Calculated properties

[PBEsol+DMFT] Sc2Ni12P7 in P-6, hexagonal: largest lasting moment of a d shell in the paramagnet = 0.064 μB, largest instantaneous moment of a d shell = 1.005 μB
[PBEsol+DMFT] Mg2CrAl3S8 in R-3m: largest lasting moment of a d shell in the paramagnet = 3.164 μB, largest instantaneous moment of a d shell = 3.358 μB
[PBEsol+DMFT] K2TaRuO6 in Fm-3m, cubic (remark: not the ground state): largest lasting moment of a d shell in the paramagnet = 2.226 μB, largest instantaneous moment of a d shell = 2.575 μB
[PBEsol+DMFT] Y2CoNiB2N2 in P-4m2, tetragonal, neutral Co-on-N antisite (CoN), 32-atom cell: largest lasting moment of a d shell in the paramagnet = 0.128 μB, largest instantaneous moment of a d shell = 1.419 μB
[PBEsol+DMFT] Co2PtNi3 in Amm2: largest lasting moment of a d shell in the paramagnet = 1.299 μB, largest instantaneous moment of a d shell = 1.777 μB, mass enhancement of the quasiparticles = 2.609
[PBEsol+DMFT] FeIr5 in Cm, monoclinic, (010)-oriented surface, 4.1 Å film: largest lasting moment of a d shell in the paramagnet = 2.671 μB, largest instantaneous moment of a d shell = 2.870 μB
[PBEsol+DMFT] Fe8Co2Si in C2/m, monoclinic, (100)-oriented surface, 13.7 Å film: largest lasting moment of a d shell in the paramagnet = 2.608 μB, largest instantaneous moment of a d shell = 2.803 μB
[PBEsol+DMFT] Pd3Sn2S2 in I213, cubic, neutral Sn-on-S antisite (SnS), 28-atom cell: largest lasting moment of a d shell in the paramagnet = 0.029 μB, largest instantaneous moment of a d shell = 0.794 μB
[PBEsol+DMFT] LiScPdGe in F-43m, cubic, Lu replacing Sc (LuSc), 25% Lu: largest lasting moment of a d shell in the paramagnet = 0.000 μB, largest instantaneous moment of a d shell = 0.768 μB
[PBEsol+DMFT] L21 HfCo2Al, Zr replacing Hf (ZrHf), 1 in 8: largest lasting moment of a d shell in the paramagnet = 0.364 μB, largest instantaneous moment of a d shell = 1.416 μB
[PBEsol+DMFT] CuHgF5 in P-1, triclinic: largest lasting moment of a d shell in the paramagnet = 1.836 μB, largest instantaneous moment of a d shell = 1.875 μB
[PBEsol+DMFT] Ti8CO4 in P-4m2, tetragonal, H replacing O (HO) (site 2 of 3), 1 in 8: largest lasting moment of a d shell in the paramagnet = 0.142 μB, largest instantaneous moment of a d shell = 1.625 μB
[PBEsol+DMFT] 15R-ZnS, Nb replacing Zn (NbZn) (site 4 of 5), 6.67% Nb: largest lasting moment of a d shell in the paramagnet = 2.581 μB, largest instantaneous moment of a d shell = 2.794 μB
[PBEsol+DMFT] Cd5RuTe6 in P1, triclinic, close pair: largest lasting moment of a d shell in the paramagnet = 0.090 μB, largest instantaneous moment of a d shell = 1.349 μB
[PBEsol+DMFT] lambda-MnO2, neutral missing O atom (VO), 24-atom cell (remark: not the ground state): largest lasting moment of a d shell in the paramagnet = 3.396 μB, largest instantaneous moment of a d shell = 3.570 μB
[PBEsol+DMFT] La2Co4Ge3P in P4mm, tetragonal: largest lasting moment of a d shell in the paramagnet = 0.416 μB, largest instantaneous moment of a d shell = 1.437 μB